Calculated properties

## amorphous InGaZnO$_{4}$ cooled from the melt at 3 K/ps, Zn atom (bonded to 4 O; 2.73 Å from the defect) at an O vacancy holding one H (charge -1; as H on metal; the missing O was bonded to 2 In and 1 Zn; nearest metals In at 1.8 Å, In at 1.8 Å, Zn at 2.0 Å, Ga at 3.0 Å and Ga at 3.4 Å)
r2SCAN results
remark: such values missed their lab check; a learned potential made the glass; metals trap two of the electrons, and in HSE06 such forms are almost never as stable as charge +1
⁶⁷Zn NMR quadrupolar coupling parameter C_Q: 34.6 MHz
EFG asymmetry parameter η: 0.62